rammelsbergite (nickel diarsenide), (100)-oriented surface, thickness t = 4.7 Å / PBEsol / E_vac − EF 4.9 eV
RbHg2(100) surface (Imma), thickness t = 10.6 Å / r2SCAN / E_vac − EF 2.7 eV
InBi (P4/nmm), (100) surface, 12.4 Å film / PBE / E_vac − EF 4.0 eV
NiTi (P21/m), (010) surface, 11.9 Å film / PBEsol / E_vac − EF 4.3 eV
AlZr(11-20) surface (P-6m2), thickness t = 9.2 Å / vdW-DF / E_vac − EF 2.8 eV
AgCuAl, (100) film, about 8 Å thick / LDA / E_vac − EF 4.4 eV
hcp aluminium(10-10) surface (P63/mmc), thickness t = 7.4 Å / PBE / E_vac − EF 4.2 eV [experiment: Al (Fm-3m): work function 4.25 eV (clean surface in vacuum)]
IrCu3Al5(010) surface (Imm2), thickness t = 13.0 Å / PBE / E_vac − EF 4.3 eV
Fe2PtNi(110) surface (Pmmm), thickness t = 6.3 Å / LDA / E_vac − EF 5.2 eV
LiAg2Cd(110) surface (Fm-3m), thickness t = 6.9 Å / PBE / E_vac − EF 4.0 eV
LaNi2SnSi(100) surface (I4mm), thickness t = 8.5 Å / PBEsol / E_vac − EF 3.7 eV
δ-NbNi3(100) surface, thickness t = 8.4 Å / r2SCAN / E_vac − EF 4.8 eV
W2CSi(11-20) surface (P-6m2), thickness t = 5.9 Å / r2SCAN / E_vac − EF 4.4 eV
rock-salt InN (Fm-3m), (001) surface, 9.3 Å film / LDA (remark: doubtful) / E_vac − EF 4.6 eV
Heusler LiAg2Sn(110) surface, thickness t = 4.6 Å / PBEsol / E_vac − EF 4.0 eV
CoAl2, (001) film, about 8 Å thick, with Ru for the outermost Al / PBE / E_vac − EF 4.4 eV
TaAsP(010) surface (C2/m), thickness t = 10.0 Å / PBEsol / E_vac − EF 4.6 eV
WMoN2(100) surface (Imm2), thickness t = 4.3 Å / PBE / E_vac − EF 4.2 eV
Au5Ag, film with its surfaces parallel to the (100) planes, approximately 14 Å thick, {111} in cubic notation, with palladium replacing the outermost gold / PBE / E_vac − EF 5.2 eV
TiV4Si3(101) surface (I4/mcm), thickness t = 10.6 Å / PBE / E_vac − EF 4.2 eV
orthorhombic ruthenium ditelluride(100) surface, thickness t = 10.7 Å / PBE / E_vac − EF 4.5 eV
CdSnSb2(11-20) surface (R3m), thickness t = 6.9 Å / PBE / E_vac − EF 4.7 eV
HfZrN2(11-20) surface (P-6m2), thickness t = 7.9 Å / PBE / E_vac − EF 3.8 eV
HfPtSi(010) surface (Pnma), thickness t = 7.7 Å / HSE06 / E_vac − EF 4.6 eV